DFT results

L11 PtCu (biaxial ε∥ = +1.6%, (10-10) plane) was studied in PET-OMAD-S (machine-learned potential), where its strain energy equals 6.835 meV/atom and its average in-plane normal stress (+ tensile, − compressive) equals 4.972 GPa. Within GFN1-xTB (tight binding), Nb8Ru (space group I4/mmm) (+1% uniaxial deformation along [100]) is found to have a strain energy of 0.768 meV/atom and an applied uniaxial stress (σ > 0 for tension) of 0.957 GPa. Within GGA-PBEsol, Ca2AuCu4As3 (space group P-4m2) (biaxial ε∥ = +2.4%, (001) plane) (remark: doubtful) is found to have a strain energy of 6.257 meV/atom. Within PET-MAD-S 1.6 (machine-learned potential), yttrium hexaboride (space group Pm-3m) (+2% uniaxial deformation along [111]) is found to have a strain energy of 1.534 meV/atom and an applied uniaxial stress (σ > 0 for tension) of 2.454 GPa. Within GGA-PBEsol, Ag2Cu2Al (space group Imm2) (-3% uniaxial strain along [100]) (remark: doubtful) is found to have a strain energy of 1.692 meV/atom. LiBSe2 (space group I-42d) (-1.5% uniaxial deformation along [001]) was studied in MACE-MPA-0 (machine-learned potential), where its strain energy equals 0.495 meV/atom and its applied uniaxial stress (σ > 0 for tension) equals -0.570 GPa. Within r2SCAN+D3(BJ), C16H10HgN4S4 (space group C2) (-2.4% biaxial strain in the (001) plane) is found to have a strain energy of 1.225 meV/atom and an average in-plane normal stress (+ tensile, − compressive) of -0.730 GPa. Within PET-OMAD-S (machine-learned potential), Y2NiPdAs2 (space group Pmc21) (uniaxially strained by +1.6% along [010], zero transverse strain) is found to have a strain energy of 3.119 meV/atom and an applied uniaxial stress (σ > 0 for tension) of 3.226 GPa. Sc4SnSe3 (space group Cmmm) (biaxial ε∥ = -0.75%, (010) plane) was studied in CHGNet 0.3.0 (machine-learned potential), where its strain energy equals 0.964 meV/atom and its average in-plane normal stress (+ tensile, − compressive) equals -0.969 GPa. Ag2CuAu9 (space group C2/m) (biaxial ε∥ = -0.75%, (100) plane) was studied in EAM (force field), where its strain energy equals 1.293 meV/atom and its average in-plane normal stress (+ tensile, − compressive) equals -1.700 GPa. M'-YTaO4 (space group P2/c) (+1.2% shear strain between [100] and [010]) was studied in MACE-MPA-0+D3(BJ) (machine-learned potential), where its strain energy equals 0.355 meV/atom and its shear stress τ equals 0.765 GPa. Within MACE-MPA-0 (machine-learned potential), Ti5MoRu4 (space group P4/mmm) (shear strain of +3% between the [001] and [110] directions) is found to have a strain energy of 2.828 meV/atom and a shear stress τ of 2.049 GPa. Within r2SCAN+SOC, fluorite-type AuIn2 (shear strain of +5.4% between the [001] and [110] directions) (remark: doubtful) is found to have a strain energy of 4.925 meV/atom. Hg3Zn3Se4Te2 (space group P3m1) (+2% biaxial strain in the (0001) plane) was studied in GGA-PBEsol, where its strain energy equals 5.349 meV/atom and its average in-plane normal stress (+ tensile, − compressive) equals 1.695 GPa. Within EAM (force field), Au4AgCuAl2 (space group R-3m) (+6.75% shear strain between [11-20] and [1-100]) is found to have a strain energy of 5.883 meV/atom and a shear stress τ of 1.701 GPa. Within EAM (force field), TaCoAg (space group Cmcm) (uniaxially strained by +1.6% along [010], zero transverse strain) (remark: doubtful: it relaxed to a cell whose proportions differ from the given one's by over 8%) is found to have a strain energy of 2.121 meV/atom and an applied uniaxial stress (σ > 0 for tension) of 2.714 GPa. Within r2SCAN+D3(BJ), MgGeN2 (space group R-3m) (+0.5% uniaxial strain along [1-100]) is found to have a strain energy of 0.313 meV/atom and an applied uniaxial stress (σ > 0 for tension) of 2.143 GPa. Within MACE-MPA-0 (machine-learned potential), In2ZnN (space group Cmcm) (-1.5% uniaxial deformation along [100]) is found to have a strain energy of 0.595 meV/atom and an applied uniaxial stress (σ > 0 for tension) of -0.730 GPa. β-MoB (space group Cmcm) (+0.8% uniaxial strain along [010]) was studied in r2SCAN+D3(BJ)-ATM, where its strain energy equals 0.897 meV/atom and its applied uniaxial stress (σ > 0 for tension) equals 3.388 GPa. Within PET-MAD-S 1.6 (machine-learned potential), KTlAu2I4 (space group I222) (-3.6% biaxial strain in the (010) plane, other dimensions held) is found to have a strain energy of 9.271 meV/atom and an average in-plane normal stress (+ tensile, − compressive) of -1.178 GPa. Within MEAM (force field), Co5Al4 (space group I4/mmm) (biaxial ε∥ = -1.5%, (001) plane) is found to have a strain energy of 4.400 meV/atom and an average in-plane normal stress (+ tensile, − compressive) of -3.819 GPa. Within HSE, L10 AuCu (space group P4/mmm) (biaxial ε∥ = -3%, (100) plane) (remark: doubtful) is found to have a strain energy of 16.77 meV/atom. PtF4 (space group I41md) (+1.5% uniaxial strain along [110]) was studied in PET-OMAD-S (machine-learned potential), where its strain energy equals -0.299 meV/atom and its applied uniaxial stress (σ > 0 for tension) equals 0.368 GPa. Within PET-OMAD-S+D3(BJ) (machine-learned potential), Bi2Ge3O9 (space group P63/m) (biaxial ε∥ = -3.6%, (11-20) plane) is found to have a strain energy of 15.55 meV/atom and an average in-plane normal stress (+ tensile, − compressive) of -5.176 GPa. Within r2SCAN+D3(BJ), Sn2PtS3Se3 (space group P3m1) (+1% uniaxial strain along [1-100]) is found to have a strain energy of 0.886 meV/atom and an applied uniaxial stress (σ > 0 for tension) of 1.243 GPa. MnFe (space group Cmmm) (biaxial ε∥ = +1.2%, (010) plane) was studied in MEAM (force field), where its strain energy equals 1.175 meV/atom and its average in-plane normal stress (+ tensile, − compressive) equals 1.230 GPa. KRb5Ag2Br4 (space group C2/m) (-2.25% uniaxial strain along [100]) was studied in MACE-MPA-0 (machine-learned potential), where its strain energy equals 0.676 meV/atom and its applied uniaxial stress (σ > 0 for tension) equals -0.213 GPa. Within GFN1-xTB (tight binding), Ga4TiO8 (space group C2/m) (shear strain of +1.5% between the [001] and [010] directions) (remark: doubtful: it relaxed to a cell whose proportions differ from the given one's by over 8%) is found to have a strain energy of 0.317 meV/atom and a shear stress τ of 0.562 GPa. Mg5Zr4 (space group I4/mmm) (biaxial ε∥ = +2%, (110) plane) was studied in MACE-MPA-0 (machine-learned potential), where its strain energy equals 3.895 meV/atom and its average in-plane normal stress (+ tensile, − compressive) equals 1.303 GPa. paraelectric lithium tantalate (shear strain of +2.25% between the [0001] and [1-100] directions) was studied in PET-OMAD-S (machine-learned potential), where its strain energy equals 1.811 meV/atom and its shear stress τ equals 2.551 GPa. Cs2CuBrCl6 (space group I4/mmm) (shear strain of +4.5% between the [001] and [100] directions) was studied in GGA-PBEsol, where its strain energy equals 0.876 meV/atom and its shear stress τ equals 0.211 GPa. Within PET-MAD-S 1.6 (machine-learned potential), Y5Cu4Ga (space group P4/mmm) (+2.4% uniaxial deformation along [001]) is found to have a strain energy of 3.020 meV/atom and an applied uniaxial stress (σ > 0 for tension) of 1.894 GPa.